First-principles data

* Sr2Pt3O8 (C2/m): r2SCAN meta-GGA formation energy -1.49 eV atom⁻¹
* PtTl (P63/mmc): r²SCAN+rVV10 formation energy -0.17 eV atom⁻¹
* Er2CuAl (Fm-3m): r²SCAN+rVV10 formation energy -0.33 eV atom⁻¹
* Sc3CuGa2 (P-3m1): r2SCAN meta-GGA formation energy -0.54 eV atom⁻¹